We ran rVV10 on the neutral V_Se defect in monoclinic NbWS3Se (space group Pm, monoclinic) (36-atom host supercell, chemical potentials taken from the elemental phases) and found that its defect formation energy is 2.5 eV. When Ca8BiSbTe4Br2 (space group C222) is calculated with sX-LDA, the median photon energy hν for optical transitions is 4.693 eV. When an isolated sheet of monoclinic Cu2TiTe3 (space group P2_1/m, monoclinic) (2-layer) is calculated with HSE12s (remark: doubtful), the calculated energy gap is 0.5 eV. We ran r²SCAN+rVV10 on the Br_S defect (site 6 of 7) in monoclinic ordered W0.75Mo0.25S1.75Se0.25 (space group Pm, monoclinic) (1 out of 28) and found that its ΔE_sub is 2.1 eV. We ran r²SCAN on orthorhombic ordered In0.5Sc0.5N (space group Pmc2_1, orthorhombic) and found that its unit-cell edge length a is 3.555 Å, its unit-cell edge length b is 6.128 Å and its unit-cell parameter c is 5.514 Å. When the (110) surface of TiNb2Mo (space group Fm-3m) (4.5 Å film) is calculated with HISS (remark: doubtful: it includes the strain energy of another functional's geometry), the surface energy σ is 2.4 J m⁻². When the (001) surface plane of monoclinic aluminum niobate (AlNbO4) (space group P2/c, monoclinic) (thickness t = 9.7 Å) is calculated with HSE06, the calculated lowest direct band-gap energy E_dir is 4.328 eV. We ran HSE06 on Hf substituting for Ti in TiSi3C4 (space group Amm2) (1 in 6) (remark: doubtful: the cell isn't fully relaxed) and found that its ΔE_sub is 0.8 eV. We ran SCAN+rVV10 on the Ni_Cr defect in trigonal NaCrSe2 (space group P-3m1, trigonal) (1 out of 9) (remark: doubtful: it includes the strain energy of another functional's geometry) and found that its ΔE_sub is 1.9 eV. We ran HSE06 on the Rb_Cs defect in monoclinic CsTlIn2I4 (space group P2/m, monoclinic) (1 out of 4) and found that its calculated largest energy gap near the Fermi level is 2.770 eV and its calculated energy gap between occupied and unoccupied states is 2.770 eV. When the (010) surface plane of monoclinic Sc6GeTe5 (space group C2/m, monoclinic) (thickness t = 18.3 Å) is calculated with HSEsol, the calculated energy gap is 0.0 eV. We ran HSE03 on L10 NbIr and found that its D(E) averaged from about 0.4 eV below to about 0.4 eV above E_F is 0.720 states/eV per atom.